When I1 In2 P1 (space group P-6m2, no. 187) (at 1 GPa) is calculated with rev-vdW-DF2 (remark: doubtful: the gap is so narrow that the bands may be inverted), the hole mass (harmonic mean over directions) is 0.610 m_e.

We ran LAK on Pb6SeTe5 (space group P-3m1) (+1% uniaxial strain along [11-20]) (remark: doubtful) and found that its hole mass (harmonic mean over directions) is 0.135 m_e.

When T1-phase NaNbO3 is calculated with MS2 (remark: doubtful), the hole mass (harmonic mean over directions) is 1.802 m_e.

We ran GGA-PBEsol on Al1 Mg1 O4 Sc1 (space group R3m, no. 160) and found that its hole mass (harmonic mean over directions) is 0.901 m_e.